{"compound": "cubic MoOS", "space_group": "No. 216", "system": "(110) facet, slab thickness = 5.9 Å", "method": "SevenNet-0 (machine-learned potential)", "surface energy σ [J/m²]": 0.19}
{"compound": "ThCr2Si2-type BaRu₂As₂", "system": "(101) facet, slab thickness = 7.9 Å", "method": "PET-OMat-S (machine-learned potential)", "surface energy σ [J/m²]": 1.11}
{"compound": "orthorhombic ordered Hf₀.₅Ti₀.₅Si₂", "space_group": "No. 38", "system": "(010) facet, slab thickness = 7.2 Å", "method": "PBEsol", "surface energy σ [J/m²]": 2.16}
{"compound": "orthorhombic tridymite (silica)", "space_group": "No. 20", "system": "(110) facet, slab thickness = 4.4 Å", "method": "LDA", "remark": "doubtful: it includes the strain energy of another functional's geometry", "surface energy σ [J/m²]": 0.65, "experimental value": "SiO2 (phase not stated): mean surface energy = 0.307 J/m² (silica)"}
{"compound": "orthorhombic Zr₄CN", "space_group": "No. 65", "system": "(010) facet, slab thickness = 7.7 Å", "method": "PET-MAD-S 1.6 (machine-learned potential)", "surface energy σ [J/m²]": 2.16}
{"compound": "D03 Fe3Co", "space_group": "Fm-3m", "system": "(110) surface, 8.0 Å film", "method": "EAM (force field)", "surface energy σ [J/m²]": 1.61}
{"compound": "monoclinic ordered RuGe₀.₅Si₀.₅", "space_group": "No. 4", "system": "(001) facet, slab thickness = 9.5 Å", "method": "PET-OMAD-S+D3(BJ) (machine-learned potential)", "surface energy σ [J/m²]": 3.27}
{"compound": "MnP-type PdSn", "system": "(100) facet, slab thickness = 12.3 Å", "method": "SCAN", "remark": "doubtful: it includes the strain energy of another functional's geometry", "surface energy σ [J/m²]": 1.34}
{"compound": "InGaAlAs3", "space_group": "Imm2", "system": "(010) surface, 8.3 Å film", "method": "RPBE", "remark": "doubtful: it includes the strain energy of another functional's geometry", "surface energy σ [J/m²]": 0.44}
{"compound": "orthorhombic Ga₂AlAs₃", "space_group": "No. 44", "system": "(100) facet, slab thickness = 8.0 Å", "method": "PET-OMAD-S (machine-learned potential)", "surface energy σ [J/m²]": 0.68}
{"compound": "orthorhombic gallium dichloride (GaCl₂)", "space_group": "No. 52", "system": "(001) facet, slab thickness = 14.2 Å", "method": "r2SCAN", "surface energy σ [J/m²]": 0.05}
{"compound": "cubic sodium oxide (Na₂O)", "space_group": "No. 225", "system": "(111) facet, slab thickness = 12.8 Å", "method": "PBE", "surface energy σ [J/m²]": 0.38}
{"compound": "hexagonal germanium dioxide", "system": "(0001) facet, slab thickness = 11.4 Å", "method": "PBEsol", "surface energy σ [J/m²]": 0.59}
{"compound": "δ-WN", "space_group": "P-6m2", "system": "(11-20) surface, 8.6 Å film", "method": "PET-MAD-S 1.6 (machine-learned potential)", "surface energy σ [J/m²]": 1.88}
{"compound": "monoclinic ordered LiGa₀.₅Al₀.₅O₂", "space_group": "No. 12", "system": "(010) facet, slab thickness = 5.7 Å", "method": "PBEsol", "surface energy σ [J/m²]": 1.78}
{"compound": "sudburyite (palladium antimonide)", "system": "(10-10) facet, slab thickness = 14.3 Å", "method": "PBE", "surface energy σ [J/m²]": 0.64}
{"compound": "trigonal CoIr₂", "space_group": "No. 164", "system": "(0001) facet, slab thickness = 19.1 Å", "method": "MACE-MPA-0 (machine-learned potential)", "surface energy σ [J/m²]": 1.93}
{"compound": "Ga3Al2As3Sb2", "space_group": "I-4m2", "system": "(100) surface, 8.4 Å film", "method": "PBE", "surface energy σ [J/m²]": 0.52}
{"compound": "orthorhombic ordered Ge₀.₅Si₀.₅O₂", "space_group": "No. 65", "system": "(010) facet, slab thickness = 9.2 Å", "method": "PBEsol", "surface energy σ [J/m²]": 1.26}
{"compound": "orthorhombic Ta₂NbCN₂", "space_group": "No. 38", "system": "(010) facet, slab thickness = 18.5 Å", "method": "PET-MAD-S 1.6 (machine-learned potential)", "surface energy σ [J/m²]": 3.17}
{"compound": "TiNi2AuZn2", "space_group": "P4mm", "system": "(110) surface, 4.2 Å film", "method": "r²SCAN+rVV10", "remark": "doubtful: it includes the strain energy of another functional's geometry", "surface energy σ [J/m²]": 1.74}
{"compound": "ThSi2-type BaGe2", "space_group": "I41/amd", "system": "(110) surface, 5.0 Å film", "method": "PET-OMat-S (machine-learned potential)", "surface energy σ [J/m²]": 0.41}
{"compound": "orthorhombic VMo₄", "space_group": "No. 69", "system": "(010) facet, slab thickness = 8.9 Å", "method": "vdW-DF-cx", "remark": "doubtful: it includes the strain energy of another functional's geometry", "surface energy σ [J/m²]": 3.37}
{"compound": "SnHfS3", "space_group": "Pnma", "system": "(010) surface, 3.7 Å film", "method": "PBEsol", "remark": "doubtful: it includes the strain energy of another functional's geometry", "surface energy σ [J/m²]": 0.49}
{"compound": "MoSi2-type FeAl₂", "space_group": "No. 139", "system": "(100) facet, slab thickness = 5.9 Å", "method": "MACE-MPA-0 (machine-learned potential)", "surface energy σ [J/m²]": 1.97}
{"compound": "tetragonal CeFeSi", "space_group": "No. 129", "system": "(100) facet, slab thickness = 4.0 Å", "method": "SevenNet-l3i5 (machine-learned potential)", "surface energy σ [J/m²]": 1.24}
{"compound": "rhombohedral Ru₂NiCu", "space_group": "No. 166", "system": "(11-20) facet, slab thickness = 7.8 Å", "method": "PBE", "remark": "doubtful: it includes the strain energy of another functional's geometry", "surface energy σ [J/m²]": 2.31}
{"compound": "orthorhombic InAl₂As₃", "space_group": "No. 44", "system": "(010) facet, slab thickness = 12.4 Å", "method": "RPBE+D3", "remark": "doubtful: it includes the strain energy of another functional's geometry", "surface energy σ [J/m²]": 0.91}
{"compound": "trigonal silver gallium oxide (AgGaO₂)", "space_group": "No. 156", "system": "(11-20) facet, slab thickness = 4.7 Å", "method": "PBEsol", "surface energy σ [J/m²]": 0.30}
{"compound": "cubic Li₂RhGa", "space_group": "No. 216", "system": "(110) facet, slab thickness = 8.4 Å", "method": "PBEsol", "surface energy σ [J/m²]": 1.17}
{"compound": "tetragonal ordered Cs₀.₅K₀.₅F", "space_group": "No. 123", "system": "(110) facet, slab thickness = 5.8 Å", "method": "PET-MAD-S 1.6 (machine-learned potential)", "surface energy σ [J/m²]": 0.12}
{"compound": "orthorhombic copper disulfide (CuS₂)", "space_group": "No. 58", "system": "(100) facet, slab thickness = 11.8 Å", "method": "PBEsol", "remark": "doubtful: it includes the strain energy of another functional's geometry", "surface energy σ [J/m²]": 0.59}